Simulation summary

Crystal & Space group & Case & Method & Remark & Result \\
\hline
hydroxylated (101) face of α-cristobalite SiO2 with 4.9 OH nm⁻² present as single silanols & - & band of the antisymmetric C-H stretch of CH3 bonded to N (the lower in wavenumber of 2 such; 6 modes per cell) at the reacting site after the step Ge-O-H* + Hf(NMe2)4 → Ge-O-Hf(NMe2)3* + HNMe2 (earlier: GeCl4 binds at O-H and loses Cl as HCl, then H2O replaces the grafted group's Cl with OH, releasing HCl (three times)), cell area 1.6 nm² & rev-vdW-DF2 & such values missed their lab check in r2SCAN+rVV10; the product may have lower forms & harmonic wavenumber (intensity-weighted mean) 2892 cm-1 \\
OH-terminated amorphous InGaZnO4 (6.9 OH nm⁻²) & - & band of the C-C stretch of CH3 bonded to C (one mode per cell) at the reacting site after the step O-H* + ZnEt2 → O-ZnEt* + C2H6, cell area 1.2 nm² & PBEsol & such values missed their lab check in r2SCAN+rVV10; one small patch, and a learned potential made the glass; the product may have lower forms & harmonic wavenumber 1015 cm-1 \\
β-Si3N4(0001) with NH2 and NH coverages of 6.0 and 6.0 nm⁻² & - & band of the twist of NH2 bonded to two Si (mixed with the Mo-N stretch of N bonded to Mo and Si; Si-N stretch of N bonded to Mo and Si; one mode per cell) at the reacting site after the step N-MoF5* + N2H4 → N-MoF4(NHNH2)* + HF (earlier: MoF6 binds at N-H and loses F as HF; one surface proton had also moved), cell area 1.5 nm² & PBEsol & such values missed their lab check in r2SCAN+rVV10; the product may have lower forms & harmonic wavenumber 1117 cm-1 \\
hydroxylated alpha-Al2O3 (0001) carrying 15.3 × 10¹⁴ bridging OH/cm² & - & band of the bend of OH bonded to Hf (one mode per cell) at the reacting site before the step O-H* + O-Hf(OH)3* → (O)2Hf(OH)2* + H2O (earlier: HfCl4 binds at O-H and loses Cl as HCl, then H2O replaces the grafted group's Cl with OH, releasing HCl (three times)), cell area 1.4 nm² & r2SCAN+rVV10 & such values missed their lab check in r2SCAN+rVV10; less sure, as it couples to atoms that were held & harmonic wavenumber 481 cm-1 \\
hydroxylated m-HfO2(-111) (2.3 terminal OH and 2.3 μ-OH per nm²) & - & band of the bend of CH bonded to two C and Ru (the 2nd highest in wavenumber of 6 such; one mode per cell) at the reacting site after the step O-H* + RuCp2 → O-Ru(C5H5)* + CpH, cell area 1.3 nm² & rev-vdW-DF2 & such values missed their lab check in r2SCAN+rVV10; the product may have lower forms & harmonic wavenumber 1228 cm-1 \\
otherwise uncovered (001) face of silicon in its 2×1 reconstruction & - & band of the Si-H stretch of SiH bonded to two Ge and Si (one mode per cell) at the reacting site after the step SiH2* → SiH* + H* (bridging neighbouring atoms of two dimers in one row (Ge and Ge)), cell area 2.4 nm² & PBEsol & the product may have lower forms & harmonic wavenumber 1973 cm-1 \\
zinc-blende indium phosphide & - & H(i)-B(In), charge -1, C3v symmetry, local vibrational mode: the highest of 7 found about its light atoms, mainly a stretch of B-H & RPBE at r2SCAN's lattice & the defect has a further local mode, which wasn't calculated & harmonic wavenumber (64-site cell, one k-point) 2362 cm-1 \\
bare W(110) & - & band of the Mo-F stretch of F bonded to Mo (one mode per cell) at the reacting site after the step MoF6 → MoF5* + F*, 1.1 nm² cell & r2SCAN+rVV10 & such values missed their lab check in r2SCAN+rVV10; the product may have lower forms & harmonic wavenumber 626 cm-1 \\
4H-silicon carbide & #186 & C(Si)-B(Si), 4H polytype, charge 0, C1 symmetry, local vibrational mode: the 4th highest of 5 found about its light atoms, in a phonon gap & r2SCAN & its lab check passed, but had no case like this; further local modes may be missing & harmonic wavenumber 680 cm-1; harmonic wavenumber (¹³C in place of ¹²C at the defect's C) 677 cm-1 \\
bare Ru(0001) & - & band of the umbrella of CH3 bonded to Al (one mode per cell) at the reacting site after the step AlMe3 → AlMe2* + Me*, 1.0 nm² cell & r2SCAN+rVV10 & such values missed their lab check in r2SCAN+rVV10; the product may have lower forms & harmonic wavenumber 1194 cm-1; harmonic wavenumber with D in place of H 936 cm-1 \\